First-principles data

## ordered Hf0.25Ti0.75 in P63/mmc
r2SCAN results
formation energy: 0.03 eV per atom

## GaSiCN in P3m1
r2SCAN results
formation energy: -0.50 eV per atom

## Cu4WO5 in I-4
r2SCAN+U results
formation energy: -1.11 eV per atom

## Rh6Sn5Bi in P31m
r2SCAN results
formation energy: -0.42 eV per atom

## Cu2Ag2Sn in R-3m
vdW-DF-cx results
formation energy: 0.05 eV per atom

## As2Te in R-3
HSE06+D3 results
formation energy: 0.19 eV per atom

## Cs2CuSbCl6 in Fm-3m
r2SCAN+U+rVV10 results
formation energy: -1.52 eV per atom

## NiIrO4 in P2/c
r2SCAN results
formation energy: -0.92 eV per atom